First-principles data

Crystal; Symmetry; observed; Method; Calculated energy gap [eV]
trigonal Th2PI2; P-3m1; -; vdW-DF3-opt2; 0.00
tetragonal Sc2SiTe; I41/amd; -; DFT-r2SCAN; 0.00
tetragonal SrCu2O2; I41/amd; band gap = 3.2 eV (p-type); r2SCAN+U; 2.44
SbTe2F6; P-1; -; G0W0 with spin-orbit coupling; 3.28
monoclinic FePdSb6; C2/m; -; DFT-HSE06; 0.00
orthorhombic CaY2Ge4O12; Cmme; -; DFT-HSE06; 5.27
monoclinic Ge4SiSe6; Cc; -; DFT-HSE06; 1.67
BaWO4; P21/c; -; DFT-HSE06; 5.31
triclinic TcSi7O16; P1; -; DFT-HSE06; 2.59
orthorhombic Mg2CdSeS2; Cmc21; -; G0W0 with spin-orbit coupling; 4.07
alpha-ZrW2O8; -; band gap = 4.0 eV (powder); DFT-r2SCAN; 4.16
Li2NiO2; P-3m1; -; r2SCAN+U; 3.91
Ti3MoGa2; P-3m1; -; DFT-PBEsol; 0.00
Rb4SiS4; P42/nmc; -; DFT-HSE06; 3.85
cubic K3BiTe3; P213; -; DFT-HSE06; 2.15
MnFeAl; Pmmm; -; DFT-r2SCAN; 0.00
NaGaP; C2/m; -; DFT-HSE06; 1.08
La3ScO6; R-3; -; DFT-HSE06; 5.64
monoclinic KBiO2; C2/c; -; DFT-r2SCAN; 2.14
orthorhombic Cd4OS3; Pmn21; -; QSGW; 2.64
lutetium aluminum garnet (Lu3Al5O12); -; band gap = 7.0 eV (garnet); DFT-r2SCAN; 5.29
trigonal Pb2GeTe3; P3m1; -; r2SCAN+rVV10; 0.82
V2Mn3Al; Cmmm; -; DFT-r2SCAN; 0.00
epsilon-Ti2N; P42/mnm; -; DFT-HSE06; 0.00